Simulation summary

- orthorhombic SnSc2Te4 (No. 65): HSE near-Fermi-level density of states (DOS, window half-width ≈ 0.2 eV) 0.261 states/eV per atom
- tetragonal Mn3VNb2 (No. 123): SOGGA near-Fermi-level density of states (DOS, window half-width ≈ 0.2 eV) 0.368 states/eV per atom, Hill-averaged shear modulus G_H 104.8 GPa, VRH Young's modulus 275.7 GPa, elastic constant C11 478.0 GPa, elastic constant C12 127.7 GPa, elastic constant C13 139.1 GPa
- rhombohedral Ni3Mg2As (No. 166): optB88-vdW near-Fermi-level density of states (DOS, window half-width ≈ 0.2 eV) 0.547 states/eV per atom
- cubic InScLiCa (No. 216), at the lattice parameters of CaMgScIn: r²SCAN near-Fermi-level density of states (DOS, window half-width ≈ 0.2 eV) 0.644 states/eV per atom, mean Fermi velocity ⟨v_F⟩ 3.405 10⁵ m/s
- orthorhombic Cu2NiAl (No. 25), at the lattice parameters of IrNiCu2: BLYP near-Fermi-level density of states (DOS, window half-width ≈ 0.2 eV) 0.444 states/eV per atom, mean Fermi velocity ⟨v_F⟩ 5.734 10⁵ m/s
- orthorhombic InCu2Ba2 (No. 71): HSE12s (remark: doubtful: this method may have relaxed the cell to another structure than the given one) near-Fermi-level density of states (DOS, window half-width ≈ 0.2 eV) 0.609 states/eV per atom
- VZrPtS6 (P3m1), on the lattice of HfZrPtS6: DFT-LDA near-Fermi-level density of states (DOS, window half-width ≈ 0.2 eV) 0.404 states/eV per atom, spin polarisation of the electronic states near the Fermi level 78.16 %, largest local spin magnetic moment μ_spin 1.145 μ_B
- tetragonal Sn2Pd (No. 140): MS1 near-Fermi-level density of states (DOS, window half-width ≈ 0.2 eV) 0.397 states/eV per atom